Simulation summary

Within DFT (r2SCAN), Al5N2As3 [R3m, no. 160] (using the Al5N2P3 cell parameters) is found to have a DOS within ~0.2 eV of EF of 0.050 states/eV per atom.
NbRe3 [P42/mmc, no. 131] was studied in hybrid DFT (HSE06), where its DOS within ~0.2 eV of EF equals 0.769 states/eV per atom.
SrCaNi2Zn [Imm2] (on the lattice of SrCaPd2Zn) was studied in AM05, where its DOS within ~0.2 eV of EF equals 0.558 states/eV per atom.
Within r2SCAN+SOC, Ca2Au [Cmce, no. 64] is found to have a DOS within ~0.2 eV of EF of 0.769 states/eV per atom.
Within vdW-DF3-opt2, Pd2Cu2InSn [I4mm, no. 107] (biaxial ε∥ = +0.8%, (110) plane) is found to have a DOS within ~0.2 eV of EF of 0.397 states/eV per atom.
Within WC, LaRh2NiB [P4/mmm] is found to have a DOS within ~0.2 eV of EF of 0.177 states/eV per atom.
Within WC, HfTa2Mo [P4/mmm, no. 123] is found to have a DOS within ~0.2 eV of EF of 1.252 states/eV per atom and an average Fermi velocity of 4.095 10⁵ m/s.
Within rVV10, HfSnS2Te2 [P3m1, no. 156] (uniaxial [11-20] strain of +2%) is found to have a DOS within ~0.2 eV of EF of 0.295 states/eV per atom, a strain energy per atom of 1.646 meV atom⁻¹ and a uniaxial stress (tension positive) of 1.008 GPa.
BaAu2Sn2 [I4/mmm] (+4.5% shear strain between [110] and [001]) was studied in DFT (r2SCAN), where its DOS within ~0.2 eV of EF equals 0.434 states/eV per atom, its strain energy per atom equals 4.750 meV atom⁻¹ and its shear stress equals 1.335 GPa.
Within hybrid DFT (HSE06), VNi [Cmmm, no. 65] (using the VRh cell parameters) is found to have a DOS within ~0.2 eV of EF of 1.000 states/eV per atom and an average Fermi velocity of 2.539 10⁵ m/s.
ScTi2N [Cmmm] was studied in SOGGA11, where its DOS within ~0.2 eV of EF equals 0.910 states/eV per atom, its average Fermi velocity equals 2.468 10⁵ m/s, its ħω_p (directional average) equals 3.522 eV and its direction-averaged ρλ equals 11.70 10⁻¹⁶ Ω m².
Within DFT (PBEsol), TaMo2W3 [P4/mmm, no. 123] is found to have a DOS within ~0.2 eV of EF of 0.455 states/eV per atom, a polycrystalline shear modulus in the Voigt-Reuss-Hill approximation of 130.6 GPa, an E_Hill of 340.6 GPa, an elastic tensor component C11 of 494.6 GPa, an elastic tensor component C12 of 198.1 GPa and an elastic tensor component C13 of 182.7 GPa.
Pb3Ge3Si2 [Pmm2, no. 25] was studied in WC, where its DOS within ~0.2 eV of EF equals 0.153 states/eV per atom.
Cu2Te2S [C2/m, no. 12] (biaxial ε∥ = -3%, (001) plane) was studied in DFT (PBEsol), where its DOS within ~0.2 eV of EF equals 0.521 states/eV per atom, its strain energy per atom equals 5.008 meV atom⁻¹ and its direction-averaged in-plane stress σip (positive for tension) equals -0.942 GPa.
Ba2IrO4 [I4/mmm] (+3.6% shear strain between [100] and [001]) was studied in DFT (r2SCAN), where its DOS within ~0.2 eV of EF equals 0.505 states/eV per atom, its strain energy per atom equals 2.692 meV atom⁻¹ and its shear stress equals 1.561 GPa.
Within DFT (r2SCAN), SnHg3Se2Te2 [Fmm2, no. 42] is found to have a DOS within ~0.2 eV of EF of 0.341 states/eV per atom.